Compound & Case & Functional & Remark & Standard deviation of the full EPR spectrum due to In, Ga and H hyperfine splittings [mT] & Standard deviation of the complete electron paramagnetic resonance line shape from hyperfine coupling to all indium, gallium and hydrogen nuclei but the single largest contributor [mT] & Spin PR (fraction of the ~170-atom supercell) \\
\hline
amorphous InGaZnO4 & O vacancy holding one H (charge 0; as H on metal; the missing O was bonded to 2 Ga and 1 Zn; nearest metals Ga at 1.7 Å, Ga at 1.8 Å, Zn at 2.0 Å, Zn at 3.8 Å and In at 3.8 Å) & HSE06 on r2SCAN geometries & not checked against measurements; a learned potential made the glass; it may ionize in a larger cell; this form is never the stable one in HSE06 & 87.5 & 7.0 & 0.032 \\